1. Ni2Co3Ru5 (space group Amm2), Amm2 order with 30% unlike pairs: PBEsol (remark: doubtful) E_rel (reference: Amm2 ordering, 60% unlike pairs) 4.882 meV/atom